First-principles data

vdW-DF2 predicts that Ir4As4Te3Se (R3, rhombohedral) has an atomic volume of 22 A^3/atom. PBEsol predicts that ordered Mo1.5W1.5Si (R32, rhombohedral) has an atomic volume of 15 A^3/atom. MACE-MPA-0 (machine-learned potential) predicts that Mg3HfNi4 (P4/mmm, tetragonal) has an atomic volume of 15 A^3/atom. r2SCAN predicts that InGa2Al3Sb4P2 (P1, triclinic) has an atomic volume of 27 A^3/atom. PBEsol gives Ba3RuN3 (P6_3/m, hexagonal) an atomic volume of 22 A^3/atom. r2SCAN predicts that Bi3Se3O (P6_3/m, hexagonal) has an atomic volume of 29 A^3/atom. rVV10 predicts that AgCu2BiSe4 (Fmm2, orthorhombic) has an atomic volume of 26 A^3/atom. SevenNet-l3i5 (machine-learned potential) gives CaNi4Sb2 (I4/mcm, tetragonal) an atomic volume of 17 A^3/atom. BEEF-vdW gives AgTlS2 (I-42d) an atomic volume of 27 A^3/atom. PET-OMat-S (machine-learned potential) predicts that CdSnZn2Te4 (I-4, tetragonal) has an atomic volume of 35 A^3/atom. BEEF-vdW predicts that Sc2Co4MgZn (Amm2, orthorhombic) has an atomic volume of 14 A^3/atom. PET-OMat-S+D3(BJ) (machine-learned potential) predicts that BaScAgSe3 (P21/m) has an atomic volume of 25 A^3/atom.